Calculated properties

HSE06 run on interstitial C near the interface of SiO2 on the polar faces of 4H-SiC (model 3), 3.6 Å into the 4H-SiC from interface 2, the C face, (000-1), of 4H-SiC against SiO2, bonded to 1 C + 3 Si at charge +2, bonded to 1 C + 3 Si at charge -2 (remark: one site in one model; includes a wider rearrangement of the stack; not converged with the cell's size; its depth differs with its charge; this method missed its lab check) finished: defect effective U parameter centered on charge state -1 = 0.84 eV
RPBE run on diffusive transport of copper in the bulk of ruthenium (remark: the same calculation in r2SCAN missed its lab check) finished: activation energy for migration of the Cu–vacancy pair on Ru sites = 1.98 eV
a mean-field microkinetic model on optB88-vdW//rev-vdW-DF2 (worse than guessing on published processes) run on Ir(acac)(CO)2/Si2H6 thermal ALD process for Ir on Ir(100), doses: 10 Pa for 2 s then 100 Pa for 10 s, with 5 s purges, acac: acetylacetonate (remark: this model missed its lab check; the model has no sink for the precursor's carbon, so any that stays limits growth; no growth of Ir, with solid SiC favoured; that may be false, as this functional puts deposition too far uphill) finished: net growth per cycle (GPC) of Ir at 200 °C = 0.00 atoms/nm², net growth per cycle (GPC) of Ir at 300 °C = 0.00 atoms/nm², net growth per cycle (GPC) of Ir at 400 °C = 0.00 atoms/nm²
r2SCAN with half a core hole run on a-InGaZnO (In:Ga:Zn = 2:1:1), O atom (of a hydroxyl; neighbours Ga at 1.94 Å (which has 4 O), Zn at 2.19 Å (5 O), Zn at 2.31 Å (4 O); H at 0.973 Å; 0.97 Å from the defect) at interstitial H (charge +1; as a hydroxyl; nearest metals Zn at 2.4 Å, Ga at 2.5 Å, In at 2.7 Å, Zn at 2.8 Å and Ga at 3.1 Å), 1 eV broadening, energy scale calibrated to ZnO's measured peak (remark: not checked against measurements; a learned potential made the glass) finished: height of the only peak in the O K-edge absorption cross-section = 1.49 Mb
PBEsol ΔSCF on r2SCAN+rVV10 geometries run on AlN(0001), with OH on three in four of the top Al atoms and H2O on the rest, Al atom (bonded to 3 Cl, and to 3 O of the surface) of intact adsorbed AlCl3, coverage 1.00 per nm² (remark: its lab check passed, but had no case like this; the slab has an unscreened polarization field; the surface is metastable, as it has a lower form; the slab's own field lowers the top's lines by roughly 0.55 eV against the substrate's; its calibration, in a metal, may not carry over; a bond of the surface opens) finished: binding energy Eb of the aluminum 2p3/2 level with respect to the vacuum level of the surface without adsorbates (calibrated to one measured line) = 79.02 eV
HSE06-D3(BJ) on r2SCAN+rVV10 geometries run on PtSSe (Se-Pt-S from the bottom) on HfS2 bilayer with the top layer displaced halfway from the AbC AbC toward the AbC BcA stacking, sites lettered from the bottom, anions in capitals, strained to a common lattice (remark: not checked against measurements) finished: potential step (top vacuum minus bottom vacuum) = -776.9 mV
RPBE run on Ru at the coincidence interface of Ir(111) with Ta-terminated WC-type TaN(0001), one solute atom per 1.02 nm², matched at 16:13 surface cells, rotated by 13.9°, TaN strained by 2.7% and 2.7% (remark: the same calculation in r2SCAN missed its lab check; an idealized interface, with no sites tried inside the TaN; the conductor would break within itself first) finished: change in ideal work of separation per segregant atom, Rice-Wang thermodynamic model, segregant on the TaN fracture surface (negative if embrittling) = -0.51 eV
HISS run on N on O's site with added H near the interface of amorphous Al2O3 on amorphous InGaZn4O7, 6.4 Å into the amorphous InGaZn4O7 from interface 1 (remark: one site in one model; includes a wider rearrangement of the stack; the same calculation in HSE06 missed its lab check) finished: Et − Ev (+5/+3), a-InGaZn4O7 = 1.78 eV, Et − Ev (+3/0), a-InGaZn4O7 = 1.81 eV
optB86b-vdW run on a parallel bilayer of MoS2 sliding from AbA BcB to AbA CaC stacking, under a vertical pressure of 2 GPa, sites lettered from the bottom, anions in capitals (remark: not checked against measurements) finished: ideal interlayer shear strength = 872 MPa
HSE06 run on Si vacancy with added 3 H near the interface of HfO2/SiO2 on Si(001), 3.0 Å into the Si from interface 1, the upper (001) face of Si against SiO2 (remark: one site in one model; this method missed its lab check) finished: energy of the +1/0 charge transition level above the valence-band maximum of silicon = 0.22 eV, energy of the 0/-1 charge transition level above the valence-band maximum of silicon = 0.93 eV
r2SCAN+rVV10 run on a 4-atom Al cluster on θ-TaN(0001), with a full layer of NH in the places of the next N, unreacted with the surface (remark: this method missed its lab check; rests on an intact structure that is metastable against reacting with the surface; the program warned about an electronic state; the slab's magnetism may be an artefact; an idealized termination) finished: flat-lying to heaped or upright conversion energy = -0.91 eV
HSE06 on r2SCAN geometries run on amorphous In-Ga oxide (In:Ga = 2:1), O atom (bonded to 1 In and 2 Ga; 2.96 Å from the defect) at an O vacancy holding one H (charge +1; as H on metal; the missing O was bonded to 1 In and 2 Ga; nearest metals Ga at 1.8 Å, Ga at 2.0 Å, In at 2.6 Å, In at 3.3 Å and In at 3.3 Å) (remark: such values missed their lab check; a learned potential made the glass) finished: ¹⁷O quadrupolar coupling constant C_Q = 5.30 MHz
optB88-vdW//rev-vdW-DF2 run on adsorbed CH3 on CoAl(110) (mixed Al/Co termination, Cl precoverage 6.6 nm⁻²), 0.91 nm² cell (remark: the same calculation in rev-vdW-DF2 missed its lab check on clean surfaces) finished: adsorption energy E_ads (negative = bound) = -1.47 eV, change in adsorbate binding energy from the clean surface (positive = weakened, negative = strengthened) = 0.71 eV
HSE06 run on substitutional Si on an Al site near the amorphous Al2O3/amorphous SiO2 interface, 1.7 Å into the amorphous Al2O3 from interface 2, at a site bonded to 4 O (remark: one site in one model; a metastable level; the glass itself may hold the carrier; includes a wider rearrangement of the stack; not converged with the cell's size; this method missed its lab check) finished: Et − Ev (+1/0), a-Al2O3 = 5.22 eV, Ec − E(+1/0), amorphous Al2O3 = 0.22 eV, Et − Ev (+1/0), a-SiO2 = 5.70 eV, Ec − E(+1/0), amorphous SiO2 = 1.77 eV
PBEsol on rescaled r2SCAN geometries run on Cu (copper) (#225), Ni_Cu + B_i defect complex, 108-site supercell (remark: not checked against measurements; the lone B has another site of nearly the same energy) finished: E_bind for the most energetically favourable geometry found (positive if bound) = 0.445 eV
HSE06 run on near-interface oxygen vacancy in a-ZrO2/a-Al2O3, 1.9 Å into the amorphous Al2O3 from interface 1 (remark: one site in one model; the glass itself may hold the carrier; includes a wider rearrangement of the stack; a lower structure may be missing; this method missed its lab check) finished: Et − Ev (+2/0), a-ZrO2 = 4.50 eV
TASK on r2SCAN geometries run on Ge-doped InAlP2 (P4̅m2), 1.56% Ge_P, 3.4×10²⁰ cm⁻³, ordered alloy, periodic array of neutral dopants, at the undoped r2SCAN lattice, no spin-orbit coupling (remark: not checked against measurements) finished: calculated mean energy of the minority-spin Ge p level in the gap above the valence band edge = 0.51 eV, calculated minority-spin Ge p gap-level bottom above the VBM = 0.43 eV, calculated top of the spin-minority Ge p states within the gap relative to the valence band maximum = 0.66 eV, occupation of the Ge p level in the gap, minority spin = 0.0 %, fraction on the germanium atom of the minority-spin Ge p level in the gap = 28 %
r²SCAN run on polar orthorhombic (Pca21) Hf0.5Zr0.5O2 with La on 6.25% of the cation sites and W on 3.12% of the cation sites, stress-free, one quasi-random Zr15Hf14La2WO64 cell (remark: not checked against measurements) finished: lattice constant a = 5.303 Å, lattice constant b = 5.095 Å, c-axis lattice constant = 5.117 Å
rev-vdW-DF2 run on reaction 5 MoCl5(g) + 37 SiHCl3(g) → Mo5Si3(s) + 34 SiCl4(g) + 37/2 H2(g) (remark: this method missed its lab check, putting depositions too far uphill) finished: ΔE_elec of reaction = -18.12 eV, reaction Gibbs energy at 200 °C with all gaseous species at partial pressures of 1 bar = -20.82 eV, reaction Gibbs energy at 300 °C with all gaseous species at partial pressures of 1 bar = -21.22 eV, reaction Gibbs energy at 400 °C with all gaseous species at partial pressures of 1 bar = -21.64 eV
HSE06 run on wz-ZnO with a cation-site Co concentration of 16.7%, stress-free, one quasi-random Zn40Co8O48 cell (remark: not checked against measurements; an electronic state is unsure) finished: electromechanical coupling coefficient k_t² = 6.8 %
PBEsol run on tetragonal (P42/nmc) Hf0.5Zr0.5O2 with Sr on 6.25% of the cation sites and W on 6.25% of the cation sites, stress-free, one quasi-random Hf14Zr14Sr2W2O64 cell (remark: the same calculation in r2SCAN+rVV10 missed its lab check; the tetragonal cell is distorted, and is tetragonal only on average) finished: relative energy with respect to the ferroelectric Pca2_1 phase = -3.6 meV per formula unit
LDA run on 4-layer GaSe with stacking sequence AbbA-BccB-CaaC-BccB, sites lettered from the bottom, anions in capitals (remark: not checked against measurements) finished: fixed lattice constant (a = a_monolayer) = 3.706 Å, potential step (top vacuum minus bottom vacuum) = -30.1 mV, vertical 2D polarization (up is positive) = -0.267 pC/m
PBEsol on r2SCAN geometries run on MoP (molybdenum phosphide) (#187), iridium substituting for phosphorus (IrP) (remark: not checked against measurements) finished: defect formation energy of dissolved Ir, chemical potentials fixed by bulk Ir and bulk P = 4.16 eV
r²SCAN run on wurtzite beryllium oxide, boron–lithium complex (BBe–LiBe), in its lowest form at each charge (remark: the pair may not be bound; its two charges lie on unlike sites or axes; not checked against measurements) finished: (2-/0) CTL above the VBM = 7.16 eV, pressure coefficient of ε(0/-2) − EV = 30 meV/GPa, rate of change with pressure of EC − ET for the (0/-2) level = 20 meV/GPa